Simulation summary

orthorhombic SiS2 [Ibam], +2.4% biaxial strain in the (001) plane, other dimensions held by r2SCAN+D4 -> m_e* 0.88 m0
trigonal BaCd2P2 [P-3m1, trigonal], -0.5% isotropic strain within the (11-20) plane by WC -> m_e* 0.06 m0
cubic BST 50/50 (BaSrTi2O6) [Fm-3m, cubic], [110]–[001] shear strain: +4.5% by DFT-PBE -> m_e* 0.59 m0
tetragonal OsGa3 [P42/mnm, tetragonal] by DFT-r2SCAN (remark: doubtful) -> m_e* 0.58 m0
ThPtSn [F-43m] by DFT-r2SCAN (remark: doubtful) -> m_e* 0.35 m0
MgGeO2 [Pm] by DFT-r2SCAN -> m_e* 0.40 m0
trigonal In2Ga2SSe3 [P3m1, trigonal], -1% isotropic strain within the (0001) plane by vdW-DF -> m_e* 0.13 m0
orthorhombic ordered PbS0.125Se0.875 [Amm2, orthorhombic] by RPBE (remark: doubtful: the gap is so narrow that the bands may be inverted) -> m_e* 0.14 m0
monoclinic ordered Ge1.5Sn1.5N4 [Pm, monoclinic], +2% strain applied along the [001] axis by DFT-PBE -> m_e* 0.13 m0
tetragonal zirconium(IV) oxide (ZrO2) [I41/amd, tetragonal], in the unit cell of TiO2 by DFT-r2SCAN -> m_e* 0.49 m0
orthorhombic Pb4S2SeTe [Pmm2, orthorhombic] by DFT-PBEsol (remark: doubtful: the gap is so narrow that the bands may be inverted) -> m_e* 0.18 m0
rock salt strontium monoselenide, +3% isotropic strain within the (001) plane by WC (remark: doubtful) -> m_e* 0.40 m0
rhombohedral ordered CsCl0.5I0.5 [R-3m, rhombohedral] by DFT-r2SCAN -> m_e* 0.39 m0
SnSiSe4 [C2] by DFT (LDA) -> m_e* 0.34 m0
monoclinic Lu4Ag2LiCuS8 [Cm, monoclinic], -0.75% isotropic strain within the (001) plane by PBEsol+D3(BJ) (remark: doubtful) -> m_e* 0.71 m0
tetragonal Mg3ZnS2Se2 [I4/mmm, tetragonal], +2.25% strain applied along the [100] axis by DFT-r2SCAN -> m_e* 0.27 m0